At the DFT (PBE) level, Co3NiSi8 in Pm-3m (-4.5% biaxial strain in the (110) plane) shows a density of states within about 0.4 eV of the Fermi energy of 0.273 states/eV per atom, an E(ε) − E(0) of 59.50 meV atom⁻¹ and an average in-plane normal stress (+ tensile, − compressive) of -17.97 GPa. According to optB86b-vdW, Hf3ZrMo8 in R3m, rhombohedral has a density of states within about 0.4 eV of the Fermi energy of 0.601 states/eV per atom. According to MS2, Ge8Si7C in Cm (at 4 GPa) has a density of states within about 0.4 eV of the Fermi energy of 0.051 states/eV per atom. According to WC, Ag2Co7Sn3 in P3m1, trigonal has a density of states within about 0.4 eV of the Fermi energy of 1.153 states/eV per atom, a spin polarization near the Fermi level of -60.31 % and a maximum local spin moment of 1.635 Bohr magnetons. At the DFT (r2SCAN) level, HfZr6VN8 in P2/m shows a density of states within about 0.4 eV of the Fermi energy of 0.285 states/eV per atom, a spin polarization near the Fermi level of 1.57 % and a maximum local spin moment of 2.049 Bohr magnetons. At the DFT (PBEsol) level, RuCo2Ni2Si10 in R3m (+3.6% biaxial strain in the (0001) plane, other dimensions held) shows a density of states within about 0.4 eV of the Fermi energy of 0.351 states/eV per atom, an E(ε) − E(0) of 36.83 meV atom⁻¹ and an average in-plane normal stress (+ tensile, − compressive) of 11.53 GPa. At the rSCAN level, TaNb5AsP5 in Cm (+1.5% shear strain between [001] and [010]) shows a density of states within about 0.4 eV of the Fermi energy of 0.226 states/eV per atom. According to rev-vdW-DF2, Al2NP in P3m1 has a density of states within about 0.4 eV of the Fermi energy of 0.156 states/eV per atom. At the DFT (PBEsol) level, Ti2TaMoSe8 in Pmm2, orthorhombic (+2.4% biaxial strain in the (010) plane, other dimensions held) shows a density of states within about 0.4 eV of the Fermi energy of 0.506 states/eV per atom. According to DFT (PBEsol), LiAlFe4Se8 in F-43m, cubic has a density of states within about 0.4 eV of the Fermi energy of 0.793 states/eV per atom, a spin polarization near the Fermi level of -62.47 % and a maximum local spin moment of 0.941 Bohr magnetons. At the DFT (PBEsol) level, ScMn6Sn3Si3 in P-6m2, hexagonal (+2.4% biaxial strain in the (0001) plane) shows a density of states within about 0.4 eV of the Fermi energy of 0.586 states/eV per atom, a spin polarization near the Fermi level of 3.23 %, a maximum local spin moment of 2.081 Bohr magnetons, an E(ε) − E(0) of 14.17 meV atom⁻¹ and an average in-plane normal stress (+ tensile, − compressive) of 6.392 GPa. According to DFT (LDA), pentlandite nonacobalt octasulfide (+1.5% biaxial strain in the (110) plane, other dimensions held) has a density of states within about 0.4 eV of the Fermi energy of 0.452 states/eV per atom. According to DFT (r2SCAN), Mn2ZnS3 in C2/c, monoclinic (remark: not the ground state) has a density of states within about 0.4 eV of the Fermi energy of 0.166 states/eV per atom, a spin polarization near the Fermi level of 12.11 % and a maximum local spin moment of 4.288 Bohr magnetons. At the PBE+D3(BJ) level, Ti2VSnSe8 in P-3m1, trigonal (on the lattice of Hf2VSnSe8) shows a density of states within about 0.4 eV of the Fermi energy of 0.451 states/eV per atom, a spin polarization near the Fermi level of 38.54 % and a maximum local spin moment of 1.352 Bohr magnetons. At the DFT (PBE) level, K3TaBi2O9 in P4/mmm, tetragonal (remark: doubtful) shows a density of states within about 0.4 eV of the Fermi energy of 0.172 states/eV per atom. According to DFT (PBEsol), Pt2Al9 in P21/c, monoclinic (+2.25% biaxial strain in the (001) plane, other dimensions held) has a density of states within about 0.4 eV of the Fermi energy of 0.288 states/eV per atom and an average in-plane normal stress (+ tensile, − compressive) of 5.962 GPa. According to DFT (PBE), rock-salt HfN in Fm-3m has a density of states within about 0.4 eV of the Fermi energy of 0.301 states/eV per atom and a maximum phonon frequency at Γ (simulation cell) of 491.8 cm^-1. At the rVV10 level, Ni11Ge2Te4 in P4mm, tetragonal (+2% biaxial strain in the (001) plane, other dimensions held) shows a density of states within about 0.4 eV of the Fermi energy of 0.768 states/eV per atom, an E(ε) − E(0) of 5.101 meV atom⁻¹ and an average in-plane normal stress (+ tensile, − compressive) of 2.152 GPa. According to DFT (PBE), an isolated sheet of nickel oxide (NiO) has a density of states within about 0.4 eV of the Fermi energy of 0.876 states/eV per atom, a spin polarization near the Fermi level of -55.03 % and a maximum local spin moment of 0.984 Bohr magnetons. At the DFT (PBE) level, Nb2RuIrO8 in Cmmm, orthorhombic (+1.5% uniaxial strain along [010]) shows a density of states within about 0.4 eV of the Fermi energy of 0.483 states/eV per atom, a spin polarization near the Fermi level of -26.89 %, a maximum local spin moment of 0.685 Bohr magnetons, an E(ε) − E(0) of 2.714 meV atom⁻¹ and a uniaxial stress (tension positive) of 5.294 GPa. According to PBE+D3(BJ), MoTaS3Se in P-6m2, hexagonal (on the lattice of MoReS3Se) (remark: doubtful: the average over energy may be far from the value at the Fermi level itself, and can even change the other way) has a density of states within about 0.4 eV of the Fermi energy of 0.401 states/eV per atom. At the PBE+D3(BJ) level, InCu3O2 in Pmma, orthorhombic shows a density of states within about 0.4 eV of the Fermi energy of 0.165 states/eV per atom. At the DFT (LDA) level, In3NAsSb in P3m1 shows a density of states within about 0.4 eV of the Fermi energy of 0.159 states/eV per atom. At the DFT (LDA) level, Mn5Si3 in P63/mcm, hexagonal (+1% uniaxial strain along [11-20]) shows a density of states within about 0.4 eV of the Fermi energy of 1.115 states/eV per atom, an E(ε) − E(0) of 1.290 meV atom⁻¹ and a uniaxial stress (tension positive) of 4.137 GPa.